Computed values

Q: What does rev-vdW-DF2 give for an in-layer selenium interstitial in freestanding single-layer 2H-WSe2 biaxially stretched by 2% (remark: the same atoms are lower as another defect; not checked against measurements)?
A: The ΔHf (neutral, Δμ_Se = 0, bulk Se reference) is 4.76 eV, the neutral-state formation energy at the W-rich chemical potential limit is 5.48 eV and the neutral-state formation energy at the Se-rich chemical potential limit is 4.76 eV.

Q: What does r2SCAN+rVV10 give for the O adatom on freestanding 1L-WS2 (2H, biaxial strain ε = +4%) (remark: not checked against measurements)?
A: The zero-charge defect formation energy, O2 gas reservoir is -0.52 eV.

Q: What does rev-vdW-DF2 give for substitutional N on one Te site with an adjacent Te vacancy on the opposite side of free-standing monolayer 2H-MoTe2 (remark: a lower bound, as the guest's own compounds aren't counted; not checked against measurements)?
A: The E^f(q = 0) at the Mo-rich limit, N chemical potential set by gaseous N2 is 1.43 eV and the E^f(q = 0) at the Te-rich limit, N chemical potential set by gaseous N2 is 1.96 eV.

Task: estimate the hybrid DFT (HSE06) result for N on S's site in free-standing monolayer MoS2 (2H) under 4% biaxial tension (remark: a lower bound, as the guest's own compounds aren't counted; not checked against measurements).
Answer: E^f(q = 0) at the Mo-rich limit, N chemical potential set by gaseous N2 1.16 eV and E^f(q = 0) at the S-rich limit, N chemical potential set by gaseous N2 2.54 eV

Task: estimate the hybrid DFT (HSE06) result for Si_S point defect in suspended monolayer 1T-HfS2 (remark: not checked against measurements).
Answer: formation energy when neutral (from diamond-structure Si and α-S) 5.26 eV

Q: What does rev-vdW-DF2 give for Ir on Pt's site in free-standing monolayer 1T-PtS2 (remark: not checked against measurements)?
A: The formation energy when neutral (from fcc Ir and fcc Pt) is 0.71 eV.

Q: What does hybrid DFT (HSE06) give for substitutional Si on the In site in freestanding InSe monolayer (remark: depends on the cell's size; a lower bound, as the guest's own compounds aren't counted; not checked against measurements)?
A: The energy of formation when neutral, indium-rich, taking silicon from its diamond-structure crystal is 1.84 eV and the energy of formation when neutral, selenium-rich, taking silicon from its diamond-structure crystal is 0.55 eV.

Task: estimate the hybrid DFT (HSE06) result for Br_Se point defect in suspended monolayer 1T-PtSe2 (remark: a hybrid suits the metal reservoir poorly; not checked against measurements).
Answer: q = 0 formation energy w.r.t. solid Br and solid Se 0.81 eV

Task: estimate the hybrid DFT (HSE06) result for Ni-for-Pd substitution in suspended single-layer penta-PdS2 (remark: a hybrid suits the metal reservoir poorly; a lower bound, as the guest's own compounds aren't counted; not checked against measurements).
Answer: formation energy of the neutral defect, S-rich, relative to face-centred cubic Ni -1.14 eV and formation energy of the neutral defect, Pd-rich, relative to face-centred cubic Ni 0.15 eV

Task: estimate the rev-vdW-DF2 result for SH at an selenium site in freestanding monolayer 2H-MoSe2 (remark: not checked against measurements).
Answer: formation energy when neutral (from α-S, H2 gas and solid Se) 0.90 eV

Q: What does rev-vdW-DF2 give for Ag_Sn point defect in suspended monolayer 1T-SnS2 (remark: not checked against measurements)?
A: The formation energy when neutral (from fcc Ag and α-Sn) is 2.56 eV.

Q: What does rev-vdW-DF2 give for Ag on B's site in free-standing monolayer h-BN (remark: depends on the cell's size; not checked against measurements)?
A: The formation energy when neutral (from fcc Ag and α-B) is 9.07 eV.

Task: estimate the r2SCAN+rVV10 result for an adatom of O on free-standing monolayer arsenene (buckled honeycomb) (remark: depends on the cell's size; not checked against measurements).
Answer: zero-charge defect formation energy, O2 gas reservoir -1.19 eV

Task: estimate the rev-vdW-DF2 result for Mg on Ga's site in free-standing monolayer GaS (remark: a lower bound, as the guest's own compounds aren't counted; not checked against measurements).
Answer: E_f(q = 0), Ga-rich, μ_Mg = μ(hcp Mg) 0.09 eV and E_f(q = 0), S-rich, μ_Mg = μ(hcp Mg) -1.18 eV

Task: estimate the r2SCAN+rVV10 result for Si vacancy in freestanding monolayer WSi2N4 (remark: depends on the cell's size; not checked against measurements).
Answer: formation energy when neutral (from diamond-structure Si) 9.39 eV